{"compound": "IrSi", "space_group": "Pnma", "system": "free-standing 0.63 nm thick (001) film, 8 atomic layers, both faces Si-terminated and cut 0.89 Å above the next Ir layer, 300 K, current along [100]", "method": "DFT (r2SCAN)", "remark": "not checked against measurements", "ballistic conductance per width [G₀/nm]": 1.74, "ballistic conductance per cross-sectional area [×10¹⁵ S/m²]": 0.215, "ratio to the bulk's ballistic conductance per area": 1.14, "ratio to the bulk's conductivity (at the same constant relaxation time)": 1.44}
{"compound": "CCC on the (321) surface of molybdenum", "method": "r2SCAN+rVV10//rev-vdW-DF2", "remark": "the same calculation in rev-vdW-DF2 missed its lab check", "formation energy (against CH4(g) and H2(g)) [eV]": 3.48}